DFT results

Q: What does rev-vdW-DF2//r²SCAN+rVV10 give for acetylacetone (enol) adsorbed on amorphous SiO2 with 4.1 Si-CH3 per nm² (coverage 0.69 per nm², intact) (remark: not checked against measurements; one small patch, and a learned potential made the glass; at best metastable, as a reacted form is lower in r2SCAN+rVV10)?
A: The Ead (negative values indicate attraction to the surface) is -0.55 eV.